With a mean-field microkinetic model on r2SCAN+rVV10//rev-vdW-DF2 (worse than guessing on published processes), we obtain for thermal ALD of Cu on Cu(111) using Cu(hfac)(cod) followed by HCHO (doses: 10 Pa for 2 s then 100 Pa for 10 s, with 5 s purges, cod: 1,5-cyclooctadiene, hfac: hexafluoroacetylacetonate) (remark: this model missed its lab check; the precursor already loosens a ligand as it lands; the model has no sink for the precursor's carbon, so any that stays limits growth; no growth of Cu, with solid C favoured; that may be false, as this functional puts deposition too far uphill; a gap in growth may be false, as a full layer can jam in the model) a net per-cycle Cu growth at 300 °C of 0.00 atoms/nm².